{"compound": "Sr2Cu2SiGe3", "space_group": "Amm2", "method": "PET-OMAD-S (machine-learned potential)", "remark": "without LO-TO splitting", "highest-frequency Γ mode without LO–TO splitting [cm-1]": 338}
{"compound": "C8H4N2S2", "space_group": "P21/c", "method": "r2SCAN+D3(BJ)", "remark": "without LO-TO splitting", "highest-frequency Γ mode without LO–TO splitting [cm-1]": 3225}